DFT results

amorphous InGaZnO$_{4}$ with a low mass density of 5.24 g cm⁻³, O atom (bonded to 3 In and 1 Zn; 3.27 Å from the defect) at an O vacancy holding one H (charge -1; as H on metal; the missing O was bonded to 2 In and 1 Ga; nearest metals Ga at 1.8 Å, In at 2.2 Å, In at 2.5 Å, Ga at 3.2 Å and In at 3.5 Å)
functional: LAK on r2SCAN geometries
remark: such values missed their lab check; a learned potential made the glass; metals trap two of the electrons, and in HSE06 such forms are almost never as stable as charge +1; includes a lasting rearrangement of the glass
¹⁷O C_Q: -0.77 MHz